r2SCAN+rVV10 run on AgCdBeAlS₄ (space group Pc) finished: compression modulus = 77 GPa
r2SCAN+rVV10 run on Ba₃Pb₂O₃ (space group I4/mmm) finished: compression modulus = 58 GPa